## HfPd4Zn2Ga (P4/mmm)
r2SCAN meta-GGA results
field gradient Vzz (Hf): 6.28 ×10²¹ V/m²
field gradient's asymmetry (Hf): 0.00
quadrupole coupling size (Hf): 511 MHz
highest NQR line (Hf): 110 MHz
field gradient Vzz (Pd): 5.79 ×10²¹ V/m²
field gradient's asymmetry (Pd): 0.21

## Ca2RuPtN (P4/mmm, tetragonal)
r2SCAN meta-GGA results
field gradient Vzz (Ca): -3.60 ×10²¹ V/m²
field gradient's asymmetry (Ca): 0.87
quadrupole coupling size (Ca): 3.55 MHz
highest NQR line (Ca): 0.699 MHz
field gradient Vzz (Ru): -18.2 ×10²¹ V/m²
field gradient's asymmetry (Ru): 0.00

## Rb2Zr(PO4)2 (P-3)
r2SCAN meta-GGA results
field gradient Vzz (Rb): -2.69 ×10²¹ V/m²
field gradient's asymmetry (Rb): 0.00
quadrupole coupling size (Rb): 8.68 MHz
highest NQR line (Rb): 4.34 MHz
field gradient Vzz (Zr): 1.32 ×10²¹ V/m²
field gradient's asymmetry (Zr): 0.00

## Sc3Mg12Zr (P4/mmm)
r2SCAN meta-GGA results
field gradient Vzz (Zr): -7.72 ×10²¹ V/m²
field gradient's asymmetry (Zr): 0.00
quadrupole coupling size (Zr): 32.8 MHz
highest NQR line (Zr): 9.85 MHz

## Tl3Cu2PdF9 (C2, monoclinic)
r²SCAN+U results
field gradient Vzz (Cu): -22.6 ×10²¹ V/m²
field gradient's asymmetry (Cu): 0.47
quadrupole coupling size (Cu): 120 MHz
highest NQR line (Cu): 62.4 MHz

## MgRh2Zn2Ga2 (R-3m, rhombohedral)
r2SCAN meta-GGA results
field gradient Vzz (Zn): -4.03 ×10²¹ V/m²
field gradient's asymmetry (Zn): 0.00
quadrupole coupling size (Zn): 11.9 MHz
highest NQR line (Zn): 3.56 MHz
field gradient Vzz (Ga): 9.60 ×10²¹ V/m²
field gradient's asymmetry (Ga): 0.00

## Zr2Ru5B2P (P4/mbm)
r2SCAN meta-GGA results
field gradient Vzz (Zr): -6.75 ×10²¹ V/m²
field gradient's asymmetry (Zr): 0.29
quadrupole coupling size (Zr): 28.7 MHz
highest NQR line (Zr): 8.48 MHz
field gradient Vzz (B): -0.08 ×10²¹ V/m²
field gradient's asymmetry (B): 0.09

## BiRh2Te2 (P63/mmc)
r²SCAN+rVV10 results
field gradient Vzz (Bi): 38.2 ×10²¹ V/m²
field gradient's asymmetry (Bi): 0.00
quadrupole coupling size (Bi): 390 MHz
highest NQR line (Bi): 65.0 MHz
field gradient Vzz (Rh): -1.56 ×10²¹ V/m²
field gradient's asymmetry (Rh): 0.00

## VCrP2 (P-3m1)
r2SCAN meta-GGA results
field gradient Vzz (V): -2.58 ×10²¹ V/m²
field gradient's asymmetry (V): 0.49
quadrupole coupling size (V): 3.24 MHz
highest NQR line (V): 0.678 MHz
field gradient Vzz (Cr): 3.46 ×10²¹ V/m²
field gradient's asymmetry (Cr): 0.93

## SrNi2Fe(PO4)3 (Imma, orthorhombic)
r²SCAN+U results
field gradient Vzz (Sr): 5.79 ×10²¹ V/m²
field gradient's asymmetry (Sr): 0.73
quadrupole coupling size (Sr): 42.7 MHz
highest NQR line (Sr): 6.80 MHz
field gradient Vzz (Ni): 0.50 ×10²¹ V/m²
field gradient's asymmetry (Ni): 0.09

## HfTi2NiPd3As4 (Pm, monoclinic)
r2SCAN meta-GGA results
field gradient Vzz (Hf): -9.35 ×10²¹ V/m²
field gradient's asymmetry (Hf): 0.98
quadrupole coupling size (Hf): 762 MHz
highest NQR line (Hf): 146 MHz
field gradient Vzz (Ni): 1.05 ×10²¹ V/m²
field gradient's asymmetry (Ni): 0.06

## Ca3HfZr2As6 (C2/m, monoclinic)
r2SCAN meta-GGA results
field gradient Vzz (Hf): -5.06 ×10²¹ V/m²
field gradient's asymmetry (Hf): 0.00
quadrupole coupling size (Hf): 413 MHz
highest NQR line (Hf): 88.4 MHz
field gradient Vzz (Zr): -1.98 ×10²¹ V/m²
field gradient's asymmetry (Zr): 0.00

## Zr2MnRh (P4/mmm, tetragonal)
r2SCAN meta-GGA results
field gradient Vzz (Zr): -2.53 ×10²¹ V/m²
field gradient's asymmetry (Zr): 0.03
quadrupole coupling size (Zr): 10.8 MHz
highest NQR line (Zr): 3.23 MHz
field gradient Vzz (Mn): -0.21 ×10²¹ V/m²
field gradient's asymmetry (Mn): 0.00

## NaY2OsO6 (P21/c, monoclinic)
r2SCAN meta-GGA results
field gradient Vzz (Na): -0.87 ×10²¹ V/m²
field gradient's asymmetry (Na): 0.66
quadrupole coupling size (Na): 2.19 MHz
highest NQR line (Na): 1.17 MHz
field gradient Vzz (Y): -10.0 ×10²¹ V/m²
field gradient's asymmetry (Y): 0.89

## LaCoN (P42/mmc, tetragonal)
r2SCAN meta-GGA results
field gradient Vzz (La): -14.1 ×10²¹ V/m²
field gradient's asymmetry (La): 0.00
quadrupole coupling size (La): 70.1 MHz
highest NQR line (La): 15.0 MHz
field gradient Vzz (Co): -8.02 ×10²¹ V/m²
field gradient's asymmetry (Co): 0.39

## MgPd5Bi (P4/mmm, tetragonal)
r2SCAN meta-GGA results
field gradient Vzz (Mg): -0.06 ×10²¹ V/m²
field gradient's asymmetry (Mg): 0.00
quadrupole coupling size (Mg): 0.313 MHz
highest NQR line (Mg): 0.094 MHz
field gradient Vzz (Bi): -22.5 ×10²¹ V/m²
field gradient's asymmetry (Bi): 0.00

## La4CoMn3O12 (P-1)
r²SCAN+U results
field gradient Vzz (Co): 10.5 ×10²¹ V/m²
field gradient's asymmetry (Co): 0.10
quadrupole coupling size (Co): 107 MHz
highest NQR line (Co): 22.8 MHz

## C9H27Si3Sn (R32, rhombohedral)
r²SCAN+rVV10 results
field gradient Vzz (Sn): 9.08 ×10²¹ V/m²
field gradient's asymmetry (Sn): 0.00
field gradient Vzz (Si): 1.88 ×10²¹ V/m²
field gradient's asymmetry (Si): 0.14

## TmPd2Si (Pnma, orthorhombic)
r2SCAN meta-GGA results
field gradient Vzz (Pd): -6.02 ×10²¹ V/m²
field gradient's asymmetry (Pd): 0.62
quadrupole coupling size (Pd): 96.0 MHz
highest NQR line (Pd): 27.1 MHz
field gradient Vzz (Si): 1.91 ×10²¹ V/m²
field gradient's asymmetry (Si): 0.61

## Ni2GaAl3 (P-4m2, tetragonal)
r2SCAN meta-GGA results
field gradient Vzz (Ni): -0.03 ×10²¹ V/m²
field gradient Vzz (Ga): 0.37 ×10²¹ V/m²
field gradient's asymmetry (Ga): 0.00
quadrupole coupling size (Ga): 1.53 MHz
highest NQR line (Ga): 0.765 MHz

## Rb2Pb2Si2O7 (P-3m1)
r2SCAN meta-GGA results
field gradient Vzz (Si): 3.27 ×10²¹ V/m²
field gradient's asymmetry (Si): 0.00

## SrAgP3O9 (P-1, triclinic)
r2SCAN meta-GGA results
field gradient Vzz (Ag): 6.10 ×10²¹ V/m²
field gradient's asymmetry (Ag): 0.47
field gradient Vzz (Sr): 4.63 ×10²¹ V/m²
field gradient's asymmetry (Sr): 0.49
quadrupole coupling size (Sr): 34.1 MHz
highest NQR line (Sr): 5.58 MHz

## ZnInMoO4 (Imma, orthorhombic)
r²SCAN+U results
field gradient Vzz (Zn): -0.93 ×10²¹ V/m²
field gradient's asymmetry (Zn): 0.54
quadrupole coupling size (Zn): 2.73 MHz
highest NQR line (Zn): 0.780 MHz
field gradient Vzz (In): -2.63 ×10²¹ V/m²
field gradient's asymmetry (In): 0.40

## TiCo2Al3 (P4/mmm)
r2SCAN meta-GGA results
field gradient Vzz (Ti): 2.91 ×10²¹ V/m²
field gradient's asymmetry (Ti): 0.28
quadrupole coupling size (Ti): 17.4 MHz
highest NQR line (Ti): 3.69 MHz
field gradient Vzz (Co): 1.03 ×10²¹ V/m²
field gradient's asymmetry (Co): 0.11

## Ra2OBrF (P3m1, trigonal)
r²SCAN+rVV10 results
field gradient Vzz (O): -1.39 ×10²¹ V/m²
field gradient's asymmetry (O): 0.00
quadrupole coupling size (O): 0.863 MHz
highest NQR line (O): 0.259 MHz
field gradient Vzz (Br): 3.05 ×10²¹ V/m²
field gradient's asymmetry (Br): 0.00

## AgZnGa2 (P4/mmm, tetragonal)
r2SCAN meta-GGA results
field gradient Vzz (Ag): -0.82 ×10²¹ V/m²
field gradient's asymmetry (Ag): 0.00
field gradient Vzz (Zn): -0.11 ×10²¹ V/m²
field gradient's asymmetry (Zn): 0.00
quadrupole coupling size (Zn): 0.334 MHz
highest NQR line (Zn): 0.100 MHz

## Zr9VO20 (P1)
r²SCAN+U results
field gradient Vzz (V): 5.02 ×10²¹ V/m²
field gradient's asymmetry (V): 0.56
quadrupole coupling size (V): 6.31 MHz
highest NQR line (V): 1.31 MHz

## AuIn2S3Cl (R-3m, rhombohedral)
r2SCAN meta-GGA results
field gradient Vzz (S): 1.82 ×10²¹ V/m²
field gradient's asymmetry (S): 0.29
quadrupole coupling size (S): 3.06 MHz
highest NQR line (S): 1.55 MHz
field gradient Vzz (Cl): -1.31 ×10²¹ V/m²
field gradient's asymmetry (Cl): 0.00

## LiCrP2S6 (C2/c, monoclinic)
r²SCAN+rVV10 results
field gradient Vzz (Li): -0.027 ×10²¹ V/m²
field gradient's asymmetry (Li): 0.20
quadrupole coupling size (Li): 0.026 MHz
highest NQR line (Li): 0.013 MHz
field gradient Vzz (Cr): 0.24 ×10²¹ V/m²
field gradient's asymmetry (Cr): 0.65

## LiFe2P3O10 (P21/m, monoclinic)
r²SCAN+U results
field gradient Vzz (Li): 0.29 ×10²¹ V/m²
field gradient's asymmetry (Li): 0.35
quadrupole coupling size (Li): 0.277 MHz
highest NQR line (Li): 0.142 MHz
field gradient Vzz (Fe): 19.0 ×10²¹ V/m²
field gradient's asymmetry (Fe): 0.07

## EuMg(CO3)2 (R-3, rhombohedral)
r2SCAN meta-GGA results
field gradient Vzz (Eu): -5.50 ×10²¹ V/m²
field gradient's asymmetry (Eu): 0.00
quadrupole coupling size (Eu): 120 MHz
highest NQR line (Eu): 36.0 MHz
field gradient Vzz (Mg): -0.027 ×10²¹ V/m²
field gradient's asymmetry (Mg): 0.00

## CsCu2I2Br (P21/m, monoclinic)
r²SCAN+rVV10 results
field gradient Vzz (Cs): 2.72 ×10²¹ V/m²
field gradient's asymmetry (Cs): 0.32
quadrupole coupling size (Cs): 0.225 MHz
highest NQR line (Cs): 0.048 MHz
field gradient Vzz (Cu): 2.22 ×10²¹ V/m²
field gradient's asymmetry (Cu): 0.96